First-principles data

* Si(100)-(2×1) with H-Si-Si-H surface dimers (one H per dimer atom), reaction Si-H* + Hf(MeCp)2Me2 → Si-Me* + HfH(MeCp)2Me (Hf(MeCp)2Me2 = dimethylbis(methylcyclopentadienyl)hafnium), in-plane cell area 1.18 nm²: r2SCAN+rVV10 (remark: this method missed its lab check on barriers; crowded by its periodic images) activation energy E_a referenced to the adsorbed state 1.15 eV
* amorphous SiO2 with 4.1 OH/nm², reaction OH* + MeSO3H → O3SMe* + H2O (MeSO3H = methanesulfonic acid), in-plane cell area 1.45 nm²: rev-vdW-DF2//r2SCAN+rVV10 (remark: r2SCAN+rVV10 missed its lab check on barriers; one patch of a glass that a learned potential made; the slab has a lower form) activation energy E_a referenced to the adsorbed state 0.70 eV, E_TS relative to the separated reactants -0.46 eV